Computed values

Compound  Symmetry  Method  Remark  Result
Cr8CuFe3S16  R3m  r2SCAN  -  saturation magnetization 0.26 T; spin polarization at the Fermi level 100 %
Hf2Ni  I4/mcm  r2SCAN  metallic, and in good metals electrons carry most of the heat  electronic thermal conductivity from the Wiedemann–Franz law at 300 K 6.5 W m⁻¹ K⁻¹; Pugh's ductility index (B/G) 5.85; longitudinal speed of sound 3.62 km/s; sound velocity v_T (shear mode) 1.35 km/s; average acoustic velocity 1.53 km/s; Debye characteristic temperature 175 K; κ_min 0.52 W m⁻¹ K⁻¹
ScMgZr2C  P4/mmm  r2SCAN  -  position of the reflectivity dip 410 nm; reflectivity at the dip 42 %
AgCl6NaNp  P-31c  r2SCAN+U  -  V/N 26.9 Å^3/atom